Task: estimate the DFT (PBEsol) result for the band of the antisymmetric Hf-N stretch of N bonded to two C and Hf (mixed with the rock of CH3 bonded to C; skeletal bend at N bonded to two C and Hf; one mode per cell) at the reacting site after the step Si-H* + Hf(NEtMe)4 → Si-Hf(NEtMe)3* + HNEtMe on Si(111), with one H on each top Si atom (1.2 nm² cell) (remark: not checked against measurements; the product may have lower forms).
Answer: surface-normal component of the infrared intensity per cell 0.0 km/mol

Task: estimate the r²SCAN+rVV10 result for the band of the antisymmetric N-H stretch of weakly hydrogen-bonded NH2 bonded to Si (7 modes per cell) at the reacting site before the step N-H* + HfCl4 → N-HfCl3* + HCl on α-cristobalite SiO2(101) surface with 4.9 NH2/nm² (1.6 nm² surface cell) (remark: not checked against measurements; one of several forms of this termination).
Answer: surface-normal component of the infrared intensity per cell 32 km/mol

Task: estimate the rev-vdW-DF2 result for the band of the antisymmetric Hf-O stretch of O bonded to two Hf (mixed with the antisymmetric Hf-O stretch of O bonded to three Hf; one mode per cell) at the reacting site after the step (O)2HfCl2* + H2O → (O)2HfCl(OH)* + HCl (earlier: HfCl4 binds at O-H and loses Cl as HCl, then the grafted group loses Cl as HCl to another O-H) on hydroxylated (-111) surface of monoclinic HfO2 with 2.3 terminal OH/nm² and 2.3 bridging OH/nm² (1.3 nm² surface cell) (remark: not checked against measurements; the product may have lower forms).
Answer: surface-normal component of the infrared intensity per cell 0.2 km/mol

Task: estimate the DFT (PBEsol) result for the band of the Al-O stretch of OH bonded to two Al (mixed with the motion of the slab's own bonds; one mode per cell) at the reacting site after the step O-H* + SiMe2(NMe2)2 → O-SiMe2(NMe2)* + HNMe2 on hydroxylated α-Al2O3(0001), with 15.3 bridging OH per nm² (1.4 nm² cell) (remark: not checked against measurements; the product may have lower forms; less sure, as it couples to atoms that were held).
Answer: surface-normal component of the infrared intensity per cell 29 km/mol

Q: What does DFT (PBEsol) give for the band of the scissor of NH2 bonded to Al (the lower in wavenumber of 2 such; 6 modes per cell) on (3 NH2 + NH3)/AlN(0001) with one adsorbate atop every surface Al (1.0 nm² surface cell) (remark: not checked against measurements; the slab has an unscreened polarization field)?
A: The surface-normal component of the infrared intensity per cell is 74 km/mol.

Task: estimate the r²SCAN+rVV10 result for the band of the umbrella of CH3 bonded to C (mixed with the wag of CH2 bonded to C and N; 3 modes per cell) at the reacting site after the step Ge-H* + Hf(NEtMe)4 → Ge-Hf(NEtMe)3* + HNEtMe on Ge(100)-(2×1) with the dangling bond of each dimer atom saturated by H (1.3 nm² surface cell) (remark: not checked against measurements; this method's intensities are noisy on Si and Ge, and weak ones by twofold or more; the product may have lower forms).
Answer: surface-normal component of the infrared intensity per cell 15 km/mol

Task: estimate the DFT (PBEsol) result for the band of the skeletal bend at CH bonded to two C (mixed with the skeletal bend at CH bonded to two C and Cu; the 4th highest in wavenumber of 5 such; one mode per cell) at the reacting site after the step aniline → NHPh* + H* (aniline dissociates at a bond to H) on bare Cu(111) (0.9 nm² cell) (remark: not checked against measurements; the product may have lower forms).
Answer: surface-normal component of the infrared intensity per cell 0.0 km/mol

Task: estimate the rev-vdW-DF2 result for the band of the Co-S stretch of S bonded to C and three Co (mixed with the motion of the slab's own bonds; one mode per cell) at the reacting site after the step EtSH → SEt* + H* (EtSH dissociates at a bond to H) on pristine Co(0001) slab (0.8 nm² surface cell) (remark: not checked against measurements; the product may have lower forms).
Answer: surface-normal component of the infrared intensity per cell 0.0 km/mol